With rev-vdW-DF2//r²SCAN+rVV10, we obtain for the removal of one surface atom as SiI2(g) on originally adsorbate-free Si(100) with buckled dimer rows in p(2×2) order, with 1.7 I nm⁻² added by adsorption (1.18 nm² supercell) (remark: not checked against measurements; an upper bound) a removal energy (at the easiest site found, with any ligands taken from the surface) of 5.06 eV.